DFT results

formula  symmetry  theory  formation energy [eV/atom]
Hg₂K₂Te₂Se  C2/m  r2SCAN+rVV10  -0.69